Calculated properties

| Formula | Case | Method | Remark | Result |
|---|---|---|---|---|
| isolated slab with 6 metal-atom layers built from bulk P21/c ZrO<sub>2</sub> in the (111) orientation | bare, 1 Ti replacing Zr per 49 Å² cell, dopants in the middle layers of the film | one-shot HSE06 on r2SCAN+rVV10 orbitals and geometries | not checked against measurements | dissolution energy of rutile TiO<sub>2</sub> with displaced host cations forming monoclinic ZrO<sub>2</sub> 0.418 eV per Ti |
| unsupported ultrathin film of rutile-phase SnO<sub>2</sub> (P42/mnm) consisting of 6 cation planes parallel to (110) | 2×1 lateral cell (43 Å²), no adsorbates, 1 substitutional Ti at Sn sites, dopants in the film centre | PBEsol on r2SCAN+rVV10 geometries | not checked against measurements | solution energy (taking up rutile TiO2 and giving off rutile SnO2) 0.324 eV per Ti; absolute change in vacuum-level offset upon doping 0.11 eV |
| isolated slab with 6 metal-atom layers built from bulk P21/c Hf<sub>0.5</sub>Zr<sub>0.5</sub>O<sub>2</sub> in the (-111) orientation | Hf and Zr in alternate planes, with 2 H2O taken up on each face, doped with 1 Ti for Hf per 44 Å² cell, dopants in the middle layers | r2SCAN+rVV10 | not checked against measurements | dissolution energy of rutile TiO<sub>2</sub> with displaced host cations forming monoclinic HfO<sub>2</sub> 0.346 eV per Ti |